DFT results

Crystal & System & Method & Remark & Result \\
\hline
Si on Ga's site with added H near the interface of Si3N4 on the polar faces of Al0.25Ga0.75N & in Al$_{0.25}$Ga$_{0.75}$N, 3.2 Å from the metal-polar Al$_{0.25}$Ga$_{0.75}$N(0001)/Si$_{3}$N$_{4}$ interface (no. 1) & HISS & one site in one model; the passivant doesn't stay bonded at the defect; its depth differs with its charge; the same calculation in HSE06 missed its lab check & E(+2/+1) − E$_{V}$, with E$_{V}$ of Al$_{0.25}$Ga$_{0.75}$N 3.19 eV; E(+1/0) − E$_{V}$, with E$_{V}$ of Al$_{0.25}$Ga$_{0.75}$N 3.37 eV \\
Ga dangling bond (backed by three N) with added NH2 near the interface of Al2O3 on Al0.25Ga0.75N(0001) & 0.8 Å deep in Al$_{0.25}$Ga$_{0.75}$N, interface 1, Ga-face (0001) Al$_{0.25}$Ga$_{0.75}$N/Al$_{2}$O$_{3}$ & r2SCAN & one site in one model; one charge is only metastable; the glass itself may hold the carrier; a lower structure may be missing; the passivant also bonds to other atoms; its depth differs with its charge; the same calculation in HSE06 missed its lab check & E(+2/+1) − E$_{V}$, with E$_{V}$ of Al$_{0.25}$Ga$_{0.75}$N -0.10 eV \\